rhombohedral LuAP (R3c, rhombohedral) / DFT (PBE) / volume 10.3 Å³/atom